Calculated properties

A copper atom occupying an iron lattice site (CuFe) (site 2 of 5) in CoFe7B4 in Amm2 (substitution level 1/21) was studied in PET-OMat-S (machine-learned potential), where its energy of substitution equals 1.06 eV.
Within HSE06, In4AlGa3N2As6 in Cm is found to have a theoretical band gap of 0.00 eV.
Within PBEsol, a lead atom occupying an indium lattice site (PbIn) in In3RhLa3Si2 in P31m (substitution level 1/9) is found to have an energy of substitution of 0.51 eV.
Within PBEsol, In4N3As(11-20) surface in P3m1 (d_slab = 7.3 Å) is found to have an ionisation energy of 4.86 eV.
A neutral sulfur interstitial (S(i)) in Hg3Cd3S5Se in P1 (36-site supercell, all Δμ = 0 relative to the elemental phases) was studied in r2SCAN+D3(BJ)-ATM, where its E_f equals 1.29 eV.
In2PtCa8(001) surface in C2/m (d_slab = 13.5 Å) was studied in AM05, where its work function Φ equals 1.88 eV.
Within HSE06, a lithium atom occupying a platinum lattice site (LiPt) in Pt2B in P63/mmc (25% Li substitution) is found to have an electronic density of states near the Fermi level (within about 0.4 eV) of 0.336 states/eV per atom.
FeAgO2(001) surface in C2/c (d_slab = 9.9 Å) was studied in HSE06, where its ionisation energy equals 5.64 eV.
A (010) slab of MoW2Nb (slab thickness of about 9 Å, indexed in the ordered cell, Mo atoms nearest the surface replaced with Ta) was studied in HSE06, where its theoretical band gap equals 0.00 eV.
Within HSE06, the (001) surface of Pd8Cu2In in C2/m (11.8 Å film) is found to have a work function Φ of 4.73 eV.
Within WC, Au8Cu6InGa in Cmmm (remark: doubtful: it includes the strain energy of another functional's geometry) is found to have a formation energy per atom of -0.08 eV/atom.
Mg substituting for Zn in Cd2ZnSSe2 in Cmc21 (1 in 6) was studied in r²SCAN, where its energy of substitution equals -1.30 eV.
Ni2TiHf(010) surface in P21/m (d_slab = 4.0 Å) was studied in HSE06, where its theoretical band gap equals 0.00 eV.
The (010) surface of La2RuFeSi4 in Amm2 (4.2 Å film) was studied in PBEsol, where its surface energy σ equals 1.76 J/m^2.
RuPdSrGe2(100) surface in I-4m2 (d_slab = 4.2 Å) was studied in optB88-vdW (remark: doubtful), where its electronic density of states near the Fermi level (within about 0.2 eV) equals 0.606 states/eV per atom.
Within SevenNet-l3i5 (machine-learned potential), a neutral titanium vacancy (VTi) (site 1 of 2) in SnNbTi2 in Ama2 (32-site supercell, all Δμ = 0 relative to the elemental phases) is found to have an E_f of 1.65 eV.